Simulation summary

bixbyite In2O3 in Ia-3, Se on O's site, charge +1, spin 1/2, about C1 symmetry, nucleus: In with 5 O at 2.09 to 2.24 Å and 1 Se at 2.90 Å, 2.9 Å from the atom with the most spin / DD-PBE0 on HSE06 geometries (remark: this charge is never the stable one; the sign means little, as η is near 1) / quadrupole coupling eQVzz/h of ¹¹⁵In 137 MHz